| Crystal | Space group | System | Method | Result |
|---|---|---|---|---|
| rock-salt RbH | Fm-3m | +1.5% biaxial strain in the (001) plane | PET-MAD-S 1.6 (machine-learned potential) | strain-induced change in total energy 1.263 meV/atom; average in-plane stress (tensile positive) 0.480 GPa |
| W4S3Se5 | P3m1 | -2% biaxial strain in the (0001) plane | PBE+D3(BJ) | strain-induced change in total energy 13.18 meV/atom; average in-plane stress (tensile positive) -5.626 GPa |
| Hf3SnO8 | Amm2, orthorhombic | (001)-plane biaxial strain: +2.4% | PET-MAD-S 1.6+D3(BJ) (machine-learned potential) | strain-induced change in total energy 22.57 meV/atom; average in-plane stress (tensile positive) 13.02 GPa |
| Cd2SiMoO7 | Cm, monoclinic | uniaxial strain ∥ [010]: -1% | PBEsol | strain-induced change in total energy 0.267 meV/atom; uniaxial stress (tension positive) -0.489 GPa |